Relaxed structures from a DFT study of the etch step (*NH)2(*O)Si(OH) + HF(g) + H2O(g) → (*NH)2(*O)SiF + H2O(g) + H2O(g) (HF replacing OH, with H2O as the proton's relay) on amorphous Si2N2O with 1.7 NH2, 3.4 OH and 3.4 NH per nm²

They can include metastable forms, forms that only their symmetry keeps from distorting, and reference structures, such as a clean host or a free molecule. Many lattices were held, and may come from another functional. Learned potentials proposed many of the starting structures, and made any amorphous part.

A slab (1 F, 27 H, 38 N, 19 O and 35 Si atoms), relaxed in r2SCAN+rVV10 with the first 43 atoms held:
120
Lattice="10.922 0 0 0.0679 10.7905 0 0 0 27.5" pbc="T T F"
H 0.708 9.594 6
H 10.115 7.177 6.79
N 0.896 10.101 6.853
H 7.609 5.787 6.981
H 4.85 7.588 7.139
H 3.106 3.447 7.18
H 0.412 4.178 7.151
H 6.426 8.573 7.28
H 3.903 5.499 7.486
H 7.761 3.693 7.649
O 9.733 1.228 7.785
H 4.053 0.94 7.923
N 7.094 8.241 7.956
Si 10.594 10.637 7.956
N 2.712 3.195 8.079
Si 4.576 6.609 8.206
Si 7.427 6.565 8.23
Si 10.137 7.73 8.165
N 9.49 9.339 8.226
N 7.232 0.273 8.261
Si 1.631 9.395 8.302
H 3.095 9.39 8.338
N 7.762 3.069 8.437
Si 1.142 3.917 8.402
H 6.286 0.528 8.525
Si 8.35 1.501 8.583
N 0.922 7.84 8.628
Si 3.59 1.934 8.909
Si 7.85 9.495 8.861
N 6.018 6.035 9.082
N 8.939 6.819 9.06
N 0.775 10.541 9.269
N 3.588 7.161 9.469
O 0.424 2.97 9.571
N 1.164 5.246 9.554
Si 1.85 6.815 9.665
O 4.874 2.335 9.835
O 2.588 1.441 10.069
Si 8.107 3.356 10.133
N 8.503 1.684 10.305
N 9.365 4.446 10.44
Si 9.002 6.091 10.548
Si 0.161 4.258 10.594
Si 1.459 0.438 10.608
N 7.65 9.655 10.612
Si 6.161 5.464 10.728
N 6.686 3.827 10.954
Si 7.761 0.535 11.249
Si 3.835 7.175 11.189
Si 5.568 2.564 11.29
O 10.336 6.604 11.294
N 2.104 7.253 11.348
O 2.451 10.032 11.272
N 7.523 6.306 11.383
O 4.792 5.884 11.495
N 0.433 1.04 11.887
N 6.262 1.104 11.957
O 4.394 8.37 12.144
Si 1.805 8.776 12.069
N 0.134 9.105 12.068
O 4.603 3.357 12.309
N 0.412 4.02 12.324
Si 7.952 9.214 12.328
N 8.796 10.731 12.53
Si 10.417 7.642 12.553
Si 10.46 10.609 12.668
Si 0.828 2.42 12.869
Si 7.987 6.415 13.027
N 8.817 7.914 12.97
N 2.446 2.237 13.332
N 6.632 9.347 13.431
Si 5.923 0.192 13.454
Si 3.68 3.375 13.607
Si 10.737 5.081 13.709
N 0.362 6.746 13.702
N 2.312 8.675 13.72
Si 3.989 8.98 13.662
N 4.306 10.693 13.749
N 8.979 5.17 13.775
O 3.188 4.826 14.113
O 10.901 2.135 14.268
N 6.833 6.449 14.259
O 10.707 10.453 14.301
Si 3.244 1.131 14.413
O 6.596 1.052 14.678
Si 6.447 8.1 14.715
Si 1.377 7.669 14.78
N 4.354 2.427 14.9
O 6.779 3.75 14.899
Si 7.705 5.091 14.998
N 4.776 8.232 14.963
N 0.606 4.561 15.137
Si 0.336 0.851 15.208
Si 6.006 2.4 15.392
H 4.247 7.497 15.431
N 2.014 0.665 15.516
H 0.305 3.689 15.542
Si 2.233 5.009 15.455
H 10.756 9.058 15.514
N 2.341 6.67 15.797
O 0.512 8.487 15.9
O 7.37 8.477 16.009
H 2.277 10.696 16.163
H 3.476 3.443 16.394
H 7.833 7.715 16.391
N 8.232 5.396 16.575
H 9.574 0.715 16.671
O 10.511 0.944 16.656
O 2.789 4.077 16.683
H 2.12 6.88 16.768
H 9.211 5.426 16.852
N 6.156 2.368 17.084
H 7.66 5.148 17.37
H 6.981 2.756 17.516
H 5.817 1.58 17.618
H 1.607 3.229 17.763
H 0.39 2.25 17.851
O 0.817 3.002 18.293
H 0.047 4.286 18.296
F 10.54 5.166 18.253

A slab (1 F, 27 H, 38 N, 19 O and 35 Si atoms), relaxed in r2SCAN+rVV10 with the first 43 atoms held:
120
Lattice="10.922 0 0 0.0679 10.7905 0 0 0 27.5" pbc="T T F"
H 0.708 9.594 6
H 10.115 7.177 6.79
N 0.896 10.101 6.853
H 7.609 5.787 6.981
H 4.85 7.588 7.139
H 3.106 3.447 7.18
H 0.412 4.178 7.151
H 6.426 8.573 7.28
H 3.903 5.499 7.486
H 7.761 3.693 7.649
O 9.733 1.228 7.785
H 4.053 0.94 7.923
N 7.094 8.241 7.956
Si 10.594 10.637 7.956
N 2.712 3.195 8.079
Si 4.576 6.609 8.206
Si 7.427 6.565 8.23
Si 10.137 7.73 8.165
N 9.49 9.339 8.226
N 7.232 0.273 8.261
Si 1.631 9.395 8.302
H 3.095 9.39 8.338
N 7.762 3.069 8.437
Si 1.142 3.917 8.402
H 6.286 0.528 8.525
Si 8.35 1.501 8.583
N 0.922 7.84 8.628
Si 3.59 1.934 8.909
Si 7.85 9.495 8.861
N 6.018 6.035 9.082
N 8.939 6.819 9.06
N 0.775 10.541 9.269
N 3.588 7.161 9.469
O 0.424 2.97 9.571
N 1.164 5.246 9.554
Si 1.85 6.815 9.665
O 4.874 2.335 9.835
O 2.588 1.441 10.069
Si 8.107 3.356 10.133
N 8.503 1.684 10.305
N 9.365 4.446 10.44
Si 9.002 6.091 10.548
Si 0.161 4.258 10.594
Si 1.462 0.433 10.606
N 7.659 9.653 10.61
Si 6.164 5.467 10.731
N 6.681 3.828 10.96
Si 3.836 7.17 11.183
Si 7.763 0.536 11.25
Si 5.544 2.58 11.308
O 10.338 6.612 11.284
N 2.106 7.255 11.345
O 2.459 10.029 11.266
N 7.526 6.313 11.393
O 4.791 5.878 11.496
N 0.436 1.025 11.884
N 6.257 1.106 11.951
O 4.415 8.362 12.127
Si 1.817 8.777 12.07
N 0.147 9.105 12.099
N 0.439 4.008 12.307
Si 7.971 9.201 12.315
O 4.592 3.378 12.357
N 8.799 10.726 12.531
Si 10.445 7.626 12.56
Si 10.464 10.61 12.687
Si 0.836 2.407 12.857
Si 8.02 6.411 13.033
N 8.845 7.913 12.985
N 2.456 2.211 13.311
Si 5.935 0.168 13.429
N 6.642 9.321 13.406
Si 3.624 3.411 13.647
Si 4.012 8.954 13.648
Si 10.783 5.044 13.691
N 9.011 5.149 13.746
N 0.401 6.707 13.678
N 2.34 8.656 13.71
N 4.325 10.666 13.732
O 10.875 2.119 14.223
O 3.051 4.747 14.315
N 6.902 6.449 14.302
O 10.687 10.464 14.338
Si 3.252 1.101 14.368
O 6.616 1.022 14.653
Si 6.453 8.094 14.713
Si 1.439 7.6 14.757
N 4.366 2.395 14.898
O 6.778 3.736 14.868
Si 7.752 5.04 14.971
N 4.788 8.196 14.953
N 0.561 4.467 15.13
Si 0.347 0.892 15.203
Si 6.039 2.369 15.363
H 4.248 7.442 15.386
H 10.937 9.139 15.359
N 2.027 0.647 15.481
H 10.832 4.082 15.802
Si 2.072 4.965 15.806
N 2.409 6.664 15.816
O 0.523 8.451 15.825
H 3.652 3.144 16.009
H 8.234 8.45 16.011
O 7.277 8.542 16.057
H 2.274 10.649 16.097
N 8.401 5.091 16.544
O 3.067 3.768 16.614
H 9.628 0.992 16.722
O 10.59 1.028 16.682
H 9.192 5.705 16.702
H 2.203 7.021 16.747
N 6.233 2.318 17.049
H 2.572 3.237 17.33
H 7.768 5.146 17.332
F 1.341 5.073 17.382
H 6.988 2.827 17.479
H 5.998 1.493 17.58
H 0.921 2.007 17.905
O 1.55 2.603 18.344
H 1.098 3.463 18.387

A slab (1 F, 27 H, 38 N, 19 O and 35 Si atoms), relaxed in r2SCAN+rVV10 with the first 43 atoms held:
120
Lattice="10.922 0 0 0.0679 10.7905 0 0 0 27.5" pbc="T T F"
H 0.708 9.594 6
H 10.115 7.177 6.79
N 0.896 10.101 6.853
H 7.609 5.787 6.981
H 4.85 7.588 7.139
H 3.106 3.447 7.18
H 0.412 4.178 7.151
H 6.426 8.573 7.28
H 3.903 5.499 7.486
H 7.761 3.693 7.649
O 9.733 1.228 7.785
H 4.053 0.94 7.923
N 7.094 8.241 7.956
Si 10.594 10.637 7.956
N 2.712 3.195 8.079
Si 4.576 6.609 8.206
Si 7.427 6.565 8.23
Si 10.137 7.73 8.165
N 9.49 9.339 8.226
N 7.232 0.273 8.261
Si 1.631 9.395 8.302
H 3.095 9.39 8.338
N 7.762 3.069 8.437
Si 1.142 3.917 8.402
H 6.286 0.528 8.525
Si 8.35 1.501 8.583
N 0.922 7.84 8.628
Si 3.59 1.934 8.909
Si 7.85 9.495 8.861
N 6.018 6.035 9.082
N 8.939 6.819 9.06
N 0.775 10.541 9.269
N 3.588 7.161 9.469
O 0.424 2.97 9.571
N 1.164 5.246 9.554
Si 1.85 6.815 9.665
O 4.874 2.335 9.835
O 2.588 1.441 10.069
Si 8.107 3.356 10.133
N 8.503 1.684 10.305
N 9.365 4.446 10.44
Si 9.002 6.091 10.548
Si 0.161 4.258 10.594
Si 1.462 0.434 10.605
N 7.656 9.656 10.61
Si 6.167 5.469 10.734
N 6.682 3.829 10.961
Si 3.836 7.172 11.183
Si 7.762 0.538 11.254
Si 5.543 2.581 11.305
O 10.34 6.612 11.281
N 2.107 7.256 11.346
O 2.46 10.033 11.269
N 7.528 6.314 11.399
O 4.795 5.885 11.5
N 0.431 1.028 11.875
N 6.257 1.11 11.963
O 4.41 8.367 12.126
Si 1.818 8.779 12.069
N 0.148 9.104 12.087
O 4.565 3.38 12.324
N 0.443 4.011 12.304
Si 7.969 9.2 12.314
N 8.798 10.725 12.534
Si 10.446 7.628 12.556
Si 10.466 10.608 12.677
Si 0.823 2.408 12.852
Si 8.031 6.411 13.041
N 8.848 7.917 12.985
N 2.44 2.211 13.317
Si 5.931 0.16 13.434
N 6.637 9.314 13.402
Si 3.61 3.419 13.619
Si 10.791 5.044 13.696
N 9.018 5.147 13.741
N 0.398 6.713 13.682
N 2.337 8.662 13.713
Si 4.011 8.951 13.651
N 4.318 10.666 13.746
O 10.85 2.121 14.209
O 3.048 4.761 14.282
N 6.928 6.452 14.326
O 10.71 10.458 14.323
Si 3.244 1.108 14.373
O 6.619 0.993 14.673
Si 6.456 8.093 14.721
O 6.758 3.722 14.804
Si 1.434 7.606 14.76
N 4.369 2.407 14.866
N 4.789 8.186 14.95
Si 7.75 5.014 14.967
N 0.593 4.454 15.123
Si 0.315 0.903 15.201
Si 6.044 2.358 15.331
H 4.247 7.438 15.39
H 10.931 9.145 15.364
N 2.012 0.649 15.506
H 10.848 4.159 15.826
Si 2.1 4.974 15.804
N 2.404 6.676 15.821
O 0.53 8.468 15.831
H 3.764 3.248 15.96
H 8.229 8.524 16.01
H 2.214 10.532 15.954
O 7.27 8.576 16.058
N 8.322 4.984 16.549
O 3.266 3.91 16.602
O 10.543 1.039 16.662
H 9.582 1.102 16.683
H 2.202 7.025 16.755
H 8.966 5.655 16.938
N 6.333 2.24 17.011
H 8.007 4.294 17.212
H 2.847 3.356 17.344
H 6.23 1.324 17.429
H 2.026 1.553 17.398
F 1.4 4.973 17.365
H 5.938 2.938 17.628
O 2.185 2.172 18.137
H 1.305 2.487 18.378

A slab (1 F, 27 H, 38 N, 19 O and 35 Si atoms), relaxed in r2SCAN+rVV10 with the first 43 atoms held:
120
Lattice="10.922 0 0 0.0679 10.7905 0 0 0 27.5" pbc="T T F"
H 0.708 9.594 6
H 10.115 7.177 6.79
N 0.896 10.101 6.853
H 7.609 5.787 6.981
H 4.85 7.588 7.139
H 3.106 3.447 7.18
H 0.412 4.178 7.151
H 6.426 8.573 7.28
H 3.903 5.499 7.486
H 7.761 3.693 7.649
O 9.733 1.228 7.785
H 4.053 0.94 7.923
N 7.094 8.241 7.956
Si 10.594 10.637 7.956
N 2.712 3.195 8.079
Si 4.576 6.609 8.206
Si 7.427 6.565 8.23
Si 10.137 7.73 8.165
N 9.49 9.339 8.226
N 7.232 0.273 8.261
Si 1.631 9.395 8.302
H 3.095 9.39 8.338
N 7.762 3.069 8.437
Si 1.142 3.917 8.402
H 6.286 0.528 8.525
Si 8.35 1.501 8.583
N 0.922 7.84 8.628
Si 3.59 1.934 8.909
Si 7.85 9.495 8.861
N 6.018 6.035 9.082
N 8.939 6.819 9.06
N 0.775 10.541 9.269
N 3.588 7.161 9.469
O 0.424 2.97 9.571
N 1.164 5.246 9.554
Si 1.85 6.815 9.665
O 4.874 2.335 9.835
O 2.588 1.441 10.069
Si 8.107 3.356 10.133
N 8.503 1.684 10.305
N 9.365 4.446 10.44
Si 9.002 6.091 10.548
Si 0.161 4.258 10.594
Si 1.461 0.437 10.607
N 7.649 9.657 10.611
Si 6.161 5.464 10.726
N 6.685 3.827 10.954
Si 3.835 7.176 11.188
Si 7.762 0.537 11.253
Si 5.562 2.568 11.294
O 10.34 6.6 11.291
N 2.103 7.251 11.35
O 2.455 10.03 11.266
N 7.521 6.311 11.377
O 4.795 5.888 11.497
N 0.444 1.04 11.892
N 6.26 1.106 11.961
Si 1.809 8.778 12.066
N 0.137 9.106 12.067
O 4.386 8.367 12.151
O 4.59 3.377 12.302
N 0.422 4.017 12.325
Si 7.953 9.211 12.325
Si 10.417 7.643 12.545
N 8.8 10.728 12.529
Si 10.466 10.612 12.675
Si 0.846 2.414 12.875
Si 7.986 6.412 13.021
N 8.819 7.91 12.964
N 2.458 2.246 13.363
N 6.629 9.33 13.421
Si 5.926 0.179 13.452
Si 3.714 3.357 13.637
Si 10.719 5.079 13.685
N 8.97 5.156 13.742
N 0.356 6.744 13.702
N 2.308 8.679 13.721
Si 3.988 8.979 13.669
N 4.309 10.687 13.75
O 3.23 4.804 14.205
O 10.914 2.136 14.273
N 6.84 6.442 14.258
O 10.73 10.458 14.3
Si 3.266 1.131 14.439
O 6.645 1.005 14.671
Si 6.453 8.093 14.72
Si 1.355 7.692 14.769
N 4.414 2.4 14.879
O 6.784 3.732 14.892
Si 7.701 5.078 14.996
N 4.783 8.238 14.969
N 0.57 4.559 15.141
Si 0.343 0.854 15.232
Si 6.06 2.348 15.391
H 0.341 3.616 15.429
Si 2.176 5.039 15.441
N 2.026 0.662 15.527
H 4.273 7.546 15.509
H 10.738 9.077 15.542
N 2.311 6.684 15.794
H 4.985 5.425 15.898
O 0.486 8.481 15.906
O 7.394 8.476 15.998
H 2.294 10.725 16.207
H 7.83 7.703 16.39
N 8.416 5.391 16.506
H 9.55 0.902 16.648
H 9.424 5.304 16.56
O 10.513 0.947 16.662
F 2.642 4.189 16.719
O 5.47 5.691 16.689
H 2.116 6.92 16.763
N 6.387 2.131 17.045
H 7.961 5.071 17.347
H 6.326 1.182 17.389
H 5.097 5.163 17.418
H 6.015 2.774 17.733
H 3.722 3.738 18.258
O 4.524 3.968 18.748
H 4.222 4.321 19.59

A slab (1 F, 27 H, 38 N, 19 O and 35 Si atoms), relaxed in r2SCAN+rVV10 with the first 43 atoms held:
120
Lattice="10.922 0 0 0.0679 10.7905 0 0 0 27.5" pbc="T T F"
H 0.708 9.594 6
H 10.115 7.177 6.79
N 0.896 10.101 6.853
H 7.609 5.787 6.981
H 4.85 7.588 7.139
H 3.106 3.447 7.18
H 0.412 4.178 7.151
H 6.426 8.573 7.28
H 3.903 5.499 7.486
H 7.761 3.693 7.649
O 9.733 1.228 7.785
H 4.053 0.94 7.923
N 7.094 8.241 7.956
Si 10.594 10.637 7.956
N 2.712 3.195 8.079
Si 4.576 6.609 8.206
Si 7.427 6.565 8.23
Si 10.137 7.73 8.165
N 9.49 9.339 8.226
N 7.232 0.273 8.261
Si 1.631 9.395 8.302
H 3.095 9.39 8.338
N 7.762 3.069 8.437
Si 1.142 3.917 8.402
H 6.286 0.528 8.525
Si 8.35 1.501 8.583
N 0.922 7.84 8.628
Si 3.59 1.934 8.909
Si 7.85 9.495 8.861
N 6.018 6.035 9.082
N 8.939 6.819 9.06
N 0.775 10.541 9.269
N 3.588 7.161 9.469
O 0.424 2.97 9.571
N 1.164 5.246 9.554
Si 1.85 6.815 9.665
O 4.874 2.335 9.835
O 2.588 1.441 10.069
Si 8.107 3.356 10.133
N 8.503 1.684 10.305
N 9.365 4.446 10.44
Si 9.002 6.091 10.548
Si 0.161 4.258 10.594
Si 1.456 0.442 10.606
N 7.652 9.656 10.612
Si 6.163 5.467 10.73
N 6.687 3.828 10.955
Si 3.832 7.178 11.188
Si 7.765 0.536 11.253
Si 5.57 2.563 11.287
O 10.336 6.602 11.294
N 2.1 7.254 11.347
O 2.449 10.036 11.264
N 7.526 6.308 11.391
O 4.797 5.893 11.5
N 0.429 1.043 11.883
N 6.264 1.104 11.964
O 4.382 8.381 12.136
Si 1.799 8.782 12.057
N 0.128 9.106 12.055
O 4.594 3.358 12.29
N 0.41 4.022 12.327
Si 7.956 9.212 12.326
Si 10.424 7.641 12.549
N 8.796 10.73 12.535
Si 10.463 10.611 12.671
Si 0.822 2.419 12.869
Si 8.003 6.425 13.033
N 8.828 7.92 12.976
N 2.442 2.238 13.327
Si 5.917 0.178 13.45
N 6.631 9.334 13.423
Si 3.677 3.376 13.59
Si 10.743 5.074 13.727
N 0.359 6.744 13.708
N 2.291 8.692 13.71
Si 3.967 8.985 13.652
N 4.3 10.693 13.743
N 8.975 5.164 13.789
O 3.194 4.839 14.074
O 10.892 2.144 14.265
N 6.85 6.472 14.27
O 10.727 10.458 14.295
Si 3.237 1.133 14.411
O 6.593 1.01 14.693
Si 6.419 8.116 14.722
O 6.751 3.723 14.826
Si 1.363 7.691 14.774
N 4.357 2.431 14.883
N 4.746 8.214 14.938
Si 7.648 5.075 14.964
Si 0.323 0.864 15.225
N 0.648 4.561 15.15
Si 6.013 2.369 15.372
Si 2.275 5.045 15.436
H 4.206 7.493 15.413
N 2.01 0.685 15.519
H 0.378 3.672 15.544
H 10.734 9.06 15.557
N 2.358 6.705 15.772
O 0.497 8.479 15.913
O 7.281 8.498 16.053
H 2.284 10.768 16.217
H 3.366 3.393 16.406
N 7.939 5.281 16.638
H 9.541 0.815 16.657
O 10.495 0.949 16.655
O 2.96 4.236 16.688
H 2.197 6.933 16.749
H 8.416 6.138 16.902
H 6.747 8.466 16.87
N 6.337 2.252 17.039
H 8.322 4.493 17.148
H 4.585 5.178 17.339
H 6.179 5.388 17.303
H 6.214 1.354 17.487
H 6.074 2.996 17.672
O 5.348 5.561 17.809
H 5.413 7.037 18.034
F 5.586 8 18.13

A slab (1 F, 27 H, 38 N, 19 O and 35 Si atoms), relaxed in r2SCAN+rVV10 with the first 43 atoms held:
120
Lattice="10.922 0 0 0.0679 10.7905 0 0 0 27.5" pbc="T T F"
H 0.708 9.594 6
H 10.115 7.177 6.79
N 0.896 10.101 6.853
H 7.609 5.787 6.981
H 4.85 7.588 7.139
H 3.106 3.447 7.18
H 0.412 4.178 7.151
H 6.426 8.573 7.28
H 3.903 5.499 7.486
H 7.761 3.693 7.649
O 9.733 1.228 7.785
H 4.053 0.94 7.923
N 7.094 8.241 7.956
Si 10.594 10.637 7.956
N 2.712 3.195 8.079
Si 4.576 6.609 8.206
Si 7.427 6.565 8.23
Si 10.137 7.73 8.165
N 9.49 9.339 8.226
N 7.232 0.273 8.261
Si 1.631 9.395 8.302
H 3.095 9.39 8.338
N 7.762 3.069 8.437
Si 1.142 3.917 8.402
H 6.286 0.528 8.525
Si 8.35 1.501 8.583
N 0.922 7.84 8.628
Si 3.59 1.934 8.909
Si 7.85 9.495 8.861
N 6.018 6.035 9.082
N 8.939 6.819 9.06
N 0.775 10.541 9.269
N 3.588 7.161 9.469
O 0.424 2.97 9.571
N 1.164 5.246 9.554
Si 1.85 6.815 9.665
O 4.874 2.335 9.835
O 2.588 1.441 10.069
Si 8.107 3.356 10.133
N 8.503 1.684 10.305
N 9.365 4.446 10.44
Si 9.002 6.091 10.548
Si 0.161 4.258 10.594
Si 1.459 0.44 10.608
N 7.649 9.656 10.613
Si 6.16 5.463 10.726
N 6.685 3.827 10.954
Si 7.762 0.536 11.25
Si 3.835 7.176 11.187
Si 5.568 2.564 11.292
O 10.34 6.6 11.291
N 2.104 7.253 11.349
O 2.452 10.034 11.269
N 7.519 6.31 11.376
O 4.792 5.885 11.497
N 0.437 1.041 11.89
N 6.265 1.105 11.959
O 4.395 8.375 12.137
Si 1.804 8.779 12.063
N 0.133 9.105 12.054
O 4.608 3.359 12.319
N 0.415 4.013 12.328
Si 7.955 9.216 12.329
Si 10.417 7.644 12.544
N 8.799 10.732 12.529
Si 10.464 10.608 12.666
Si 0.836 2.413 12.879
Si 7.984 6.415 13.018
N 8.818 7.912 12.963
N 2.455 2.232 13.343
N 6.643 9.35 13.441
Si 5.938 0.199 13.464
Si 3.689 3.367 13.622
Si 10.728 5.084 13.698
N 8.972 5.165 13.744
N 0.357 6.75 13.7
N 2.309 8.683 13.714
Si 3.989 8.983 13.655
N 4.322 10.691 13.752
O 3.184 4.812 14.135
O 10.921 2.124 14.291
N 6.841 6.45 14.26
O 10.724 10.441 14.292
Si 3.26 1.125 14.419
O 6.614 1.068 14.677
Si 6.443 8.101 14.715
Si 1.371 7.678 14.77
N 4.367 2.426 14.91
N 4.768 8.215 14.948
O 6.827 3.746 15.008
Si 7.72 5.105 15.004
N 0.576 4.576 15.146
Si 0.355 0.824 15.217
Si 6.012 2.39 15.435
H 4.243 7.463 15.39
N 2.038 0.625 15.508
H 0.305 3.667 15.492
Si 2.21 5.01 15.456
H 10.735 9.048 15.56
N 2.337 6.672 15.779
O 0.506 8.472 15.911
O 7.352 8.479 16.017
H 2.305 10.629 16.12
H 3.417 3.477 16.529
H 7.652 7.702 16.513
N 8.29 5.496 16.559
H 9.225 5.893 16.57
O 10.592 0.869 16.686
O 2.697 4.102 16.731
H 9.673 1.146 16.791
H 2.191 6.916 16.754
N 6.105 2.31 17.127
H 8.246 4.784 17.279
H 5.688 1.524 17.605
H 6.978 2.556 17.578
H 1.349 3.41 17.847
H 0.692 2.012 17.912
F 9.158 3.014 17.917
H 10.131 3.094 18.096
O 0.66 2.896 18.314

A slab (1 F, 27 H, 38 N, 19 O and 35 Si atoms), relaxed in r2SCAN+rVV10 with the first 43 atoms held:
120
Lattice="10.922 0 0 0.0679 10.7905 0 0 0 27.5" pbc="T T F"
H 0.708 9.594 6
H 10.115 7.177 6.79
N 0.896 10.101 6.853
H 7.609 5.787 6.981
H 4.85 7.588 7.139
H 3.106 3.447 7.18
H 0.412 4.178 7.151
H 6.426 8.573 7.28
H 3.903 5.499 7.486
H 7.761 3.693 7.649
O 9.733 1.228 7.785
H 4.053 0.94 7.923
N 7.094 8.241 7.956
Si 10.594 10.637 7.956
N 2.712 3.195 8.079
Si 4.576 6.609 8.206
Si 7.427 6.565 8.23
Si 10.137 7.73 8.165
N 9.49 9.339 8.226
N 7.232 0.273 8.261
Si 1.631 9.395 8.302
H 3.095 9.39 8.338
N 7.762 3.069 8.437
Si 1.142 3.917 8.402
H 6.286 0.528 8.525
Si 8.35 1.501 8.583
N 0.922 7.84 8.628
Si 3.59 1.934 8.909
Si 7.85 9.495 8.861
N 6.018 6.035 9.082
N 8.939 6.819 9.06
N 0.775 10.541 9.269
N 3.588 7.161 9.469
O 0.424 2.97 9.571
N 1.164 5.246 9.554
Si 1.85 6.815 9.665
O 4.874 2.335 9.835
O 2.588 1.441 10.069
Si 8.107 3.356 10.133
N 8.503 1.684 10.305
N 9.365 4.446 10.44
Si 9.002 6.091 10.548
Si 0.161 4.258 10.594
Si 1.459 0.438 10.608
N 7.651 9.655 10.613
Si 6.163 5.466 10.73
N 6.687 3.827 10.954
Si 3.835 7.177 11.189
Si 7.765 0.534 11.251
Si 5.57 2.563 11.287
O 10.338 6.608 11.288
N 2.104 7.256 11.348
O 2.452 10.034 11.275
N 7.523 6.308 11.39
O 4.795 5.889 11.499
N 0.434 1.04 11.888
N 6.263 1.103 11.959
O 4.393 8.374 12.144
Si 1.807 8.778 12.072
N 0.137 9.108 12.075
O 4.602 3.357 12.302
N 0.419 4.021 12.317
Si 7.956 9.212 12.328
N 8.797 10.73 12.532
Si 10.422 7.641 12.551
Si 10.463 10.612 12.676
Si 0.83 2.422 12.865
Si 7.997 6.416 13.036
N 8.823 7.915 12.97
N 2.448 2.238 13.332
N 6.633 9.343 13.431
Si 5.923 0.187 13.452
Si 3.68 3.38 13.599
Si 10.738 5.075 13.702
N 0.362 6.742 13.7
N 2.313 8.671 13.723
Si 3.988 8.977 13.664
N 8.979 5.155 13.758
N 4.308 10.692 13.757
O 3.187 4.833 14.099
O 10.893 2.143 14.256
N 6.875 6.462 14.3
O 10.708 10.464 14.312
Si 3.242 1.134 14.416
O 6.607 1.043 14.676
Si 6.45 8.107 14.726
Si 1.375 7.664 14.782
N 4.356 2.436 14.897
O 6.724 3.773 14.918
Si 7.72 5.067 15.005
N 4.777 8.219 14.957
N 0.616 4.551 15.119
Si 0.331 0.873 15.212
Si 6.014 2.381 15.39
Si 2.236 5.009 15.446
H 4.244 7.494 15.435
N 2.01 0.677 15.52
H 10.771 9.078 15.505
H 0.278 3.724 15.582
N 2.337 6.666 15.805
O 0.505 8.484 15.896
O 7.345 8.545 16.023
H 2.269 10.708 16.167
H 3.423 3.378 16.303
H 7.779 7.818 16.486
N 8.28 5.244 16.585
H 9.549 0.872 16.659
O 10.506 0.997 16.657
O 2.816 4.065 16.658
H 9.22 5.557 16.813
H 2.068 6.856 16.77
N 6.309 2.183 17.056
H 7.952 4.609 17.299
H 6.221 1.253 17.441
H 5.978 2.868 17.721
H 1.567 3.294 17.748
H 0.287 2.405 17.826
F 10.807 5.502 18.055
O 0.731 3.165 18.238
H 0.139 4.565 18.154

A slab (1 F, 27 H, 38 N, 19 O and 35 Si atoms), relaxed in r2SCAN+rVV10 with the first 43 atoms held:
120
Lattice="10.922 0 0 0.0679 10.7905 0 0 0 27.5" pbc="T T F"
H 0.708 9.594 6
H 10.115 7.177 6.79
N 0.896 10.101 6.853
H 7.609 5.787 6.981
H 4.85 7.588 7.139
H 3.106 3.447 7.18
H 0.412 4.178 7.151
H 6.426 8.573 7.28
H 3.903 5.499 7.486
H 7.761 3.693 7.649
O 9.733 1.228 7.785
H 4.053 0.94 7.923
N 7.094 8.241 7.956
Si 10.594 10.637 7.956
N 2.712 3.195 8.079
Si 4.576 6.609 8.206
Si 7.427 6.565 8.23
Si 10.137 7.73 8.165
N 9.49 9.339 8.226
N 7.232 0.273 8.261
Si 1.631 9.395 8.302
H 3.095 9.39 8.338
N 7.762 3.069 8.437
Si 1.142 3.917 8.402
H 6.286 0.528 8.525
Si 8.35 1.501 8.583
N 0.922 7.84 8.628
Si 3.59 1.934 8.909
Si 7.85 9.495 8.861
N 6.018 6.035 9.082
N 8.939 6.819 9.06
N 0.775 10.541 9.269
N 3.588 7.161 9.469
O 0.424 2.97 9.571
N 1.164 5.246 9.554
Si 1.85 6.815 9.665
O 4.874 2.335 9.835
O 2.588 1.441 10.069
Si 8.107 3.356 10.133
N 8.503 1.684 10.305
N 9.365 4.446 10.44
Si 9.002 6.091 10.548
Si 0.161 4.258 10.594
Si 1.461 0.434 10.606
N 7.655 9.656 10.613
Si 6.163 5.467 10.73
N 6.682 3.828 10.959
Si 3.838 7.174 11.182
Si 7.765 0.537 11.253
Si 5.546 2.581 11.306
O 10.341 6.606 11.284
N 2.108 7.255 11.345
O 2.458 10.031 11.267
N 7.524 6.311 11.391
O 4.793 5.884 11.498
N 0.435 1.027 11.883
N 6.262 1.113 11.962
O 4.417 8.373 12.119
Si 1.814 8.777 12.067
N 0.144 9.103 12.085
O 4.588 3.385 12.344
N 0.434 4.007 12.308
Si 7.973 9.206 12.323
N 8.801 10.729 12.533
Si 10.442 7.627 12.556
Si 10.467 10.606 12.686
Si 0.832 2.407 12.859
Si 8.016 6.411 13.03
N 8.841 7.91 12.973
N 2.455 2.217 13.306
Si 5.94 0.173 13.438
N 6.649 9.33 13.424
Si 3.62 3.423 13.631
Si 4.01 8.96 13.641
Si 10.775 5.048 13.689
N 9.002 5.146 13.74
N 0.393 6.713 13.684
N 2.338 8.658 13.707
N 4.329 10.674 13.735
O 10.882 2.113 14.232
O 3.05 4.757 14.303
N 6.9 6.449 14.303
O 10.705 10.449 14.328
Si 3.253 1.108 14.364
O 6.623 1.023 14.67
Si 6.459 8.095 14.716
Si 1.436 7.608 14.759
N 4.368 2.414 14.885
O 6.758 3.752 14.929
N 4.787 8.195 14.937
Si 7.747 5.05 14.978
N 0.561 4.471 15.125
Si 0.351 0.872 15.2
Si 6.036 2.36 15.375
H 4.246 7.448 15.378
H 10.857 9.072 15.429
N 2.035 0.652 15.481
H 10.858 4.015 15.774
Si 2.075 4.968 15.797
N 2.41 6.665 15.816
O 0.541 8.444 15.855
H 3.649 3.134 15.965
O 7.341 8.539 16.023
H 2.288 10.647 16.088
H 7.793 7.815 16.47
O 3.077 3.764 16.598
N 8.346 5.228 16.556
H 9.638 0.906 16.736
O 10.595 1.009 16.68
H 9.263 5.626 16.711
H 2.195 7.019 16.746
N 6.302 2.17 17.05
H 2.572 3.222 17.299
H 8.09 4.576 17.282
H 6.193 1.24 17.431
F 1.348 5.058 17.38
H 5.93 2.852 17.697
H 0.935 1.976 17.888
O 1.568 2.576 18.319
H 1.113 3.434 18.372
